vdW-DF-cx predicts that Mg$_2$PBr (space group #160) has a shear modulus (Hill average) of 9.93 GPa, a Young's modulus (Hill average) of 26.77 GPa, an elastic constant C11 of 63.30 GPa, an elastic constant C12 of 37.03 GPa and an elastic constant C13 of 13.32 GPa.

MACE-MPA-0 (machine-learned potential) gives Pb2SnTiO6 (space group P4mm) a shear modulus (Hill average) of 31.40 GPa, a Young's modulus (Hill average) of 82.77 GPa, an elastic constant C11 of 166.4 GPa, an elastic constant C12 of 84.49 GPa, an elastic constant C13 of 50.43 GPa and an elastic constant C33 of 69.69 GPa.